Calculated properties

compound; space group; system; method; remark; result
alpha-quartz SiO2; P3221; Ge on Si's site next to Ge on Si's site, charge -1, spin 1/2, about C1 symmetry; PBEsol on HSE06 geometries; this charge is never the stable one; "sum of Ge atomic spin populations 0.40 electrons; sum of O atomic spin populations 0.58 electrons; sum of Si atomic spin populations 0.02 electrons"
zinc-blende SiGe; F-43m, no. 216; vacancy–H defect pair (V_Si–H_i), ordered alloy phase, net charge -2, electron spin 1/2, defect symmetry ≈ Cs; PBEsol on HSE06 geometries; -; "sum of Ge atomic spin populations 0.55 electrons; sum of H atomic spin populations 0.02 electrons; sum of Si atomic spin populations 0.43 electrons"
beta-Si3N4; -; Ge on the N site, defect charge -2, S = 1/2, N position (3 × Si, d_avg = 1.74 Å), ~Cs point symmetry; HSE06; this charge is never the stable one; "sum of Ge atomic spin populations 0.00 electrons; sum of N atomic spin populations 0.37 electrons; sum of Si atomic spin populations 0.62 electrons"
rutile GeO2; P42/mnm; vacancy of Ge next to interstitial H, charge -2, spin 1/2, about Cs symmetry; r2SCAN on HSE06 geometries; -; "sum of Ge atomic spin populations -0.03 electrons; sum of H atomic spin populations 0.00 electrons; sum of O atomic spin populations 1.02 electrons"
anatase (TiO2); -; Ge on the Ti site, q = +1, S = 1/2, approximate Cs symmetry; DD-PBE0 on HSE06 geometries; -; "sum of Ge atomic spin populations -0.01 electrons; sum of O atomic spin populations 1.05 electrons; sum of Ti atomic spin populations -0.04 electrons"
Ge; -; N substitutional, experimental lattice constants, 0 charge state, S = 1/2, approximate C_3v symmetry; HSE06; "probably depends on the cell's size; sensitive to the k-mesh"; "sum of Ge atomic spin populations 0.93 electrons; sum of N atomic spin populations 0.07 electrons"
HfSiO4; I41/amd; Ge on Hf's site, charge -1, spin 1/2, about C2v symmetry; r2SCAN on HSE06 geometries; this charge is never the stable one; "sum of Ge atomic spin populations 0.45 electrons; sum of Hf atomic spin populations 0.01 electrons; sum of O atomic spin populations 0.51 electrons; sum of Si atomic spin populations 0.03 electrons"
sinoite (Si2N2O); -; Ge on the Si site, -1 charge state, S = 1/2, symmetry close to C1; PBEsol on HSE06 geometries; this charge is never the stable one; "sum of Ge atomic spin populations 0.39 electrons; sum of N atomic spin populations 0.32 electrons; sum of O atomic spin populations 0.22 electrons; sum of Si atomic spin populations 0.07 electrons"
diamond cubic Si; Fd-3m; interstitial Ge, charge +1, spin 1/2, about C3v symmetry; HSE06; "this charge is never the stable one; probably depends on the cell's size"; "sum of Ge atomic spin populations 0.19 electrons; sum of Si atomic spin populations 0.81 electrons"